| Formula | Space group | Functional | Result |
|---|---|---|---|
| In3 Sr1 Zn1 | Cmcm | r²SCAN | absorption of a small sphere in water (400 to 700 nm) 11 μm²/μm³; absorption of a small sphere in water (700 to 1350 nm) 4.5 μm²/μm³ |
| Ba5 N5 P1 | C2/m | r²SCAN | field gradient Vzz (P) 0.71 ×10²¹ V/m²; field gradient's asymmetry (P) 0.14 |